DFT results

| Formula | Symmetry | System | Functional | Result | measured |
|---|---|---|---|---|---|
| tetragonal CdAl2SnAs4 | #121 | - | r2SCAN+rVV10 | D_calc 4.83 g/cm³; cohesive energy 3.45 eV per atom | - |
| CsRbWMo2Tc3Sb3Se3 | P21/m | - | HSEsol | magnetic moment 0.0 μB/atom | - |
| rhombohedral Pb8ThZr6TcO24 | #146 | - | r2SCAN | D_calc 8.36 g/cm³; cohesive energy 5.96 eV per atom | - |
| trigonal Hf3Ta5C6N3 | #162 | (2-1-14) surface | r2SCAN | specific surface energy 1.5 J/m2 | - |
| orthorhombic CuBe4BTe6 | #21 | - | r2SCAN+rVV10 | formation energy from the elements -0.2 eV per atom | - |
| monoclinic Hf5ZrN5 | #12 | - | r2SCAN | D_calc 12.53 g/cm³; E_hull (compound itself excluded from the hull) 49 meV atom⁻¹; cohesive energy 7.33 eV per atom; D(EF) 0.30 per eV per atom | - |
| monoclinic BaNbReO7 | #4 | - | r2SCAN | mean atomic volume 16 Å3/atom | - |
| cubic Rb2RuBr6 | #225 | - | r2SCAN+rVV10 | calculated band gap 0.3 eV | - |
| Cs2Mg3O4 | Ibam | - | HSE06 | magnetic moment 0.0 μB/atom | - |
| hexagonal La2O3 (lanthanum(III) oxide) | #186 | - | r2SCAN+rVV10 | D_calc 6.62 g/cm³; E_hull (compound itself excluded from the hull) 132 meV atom⁻¹; cohesive energy 6.99 eV per atom | La2O3 (P-3m1): density 6.51 g/cm³ (approximate), cohesive energy 7.04 eV per atom |
| NaAsTe | R-3 | - | r2SCAN | D_calc 3.93 g/cm³; E_hull (compound itself excluded from the hull) 15 meV atom⁻¹; cohesive energy 2.64 eV per atom | - |
| cubic Pr2Ge2O7 | #227 | - | r2SCAN | formation energy from the elements -2.6 eV per atom | - |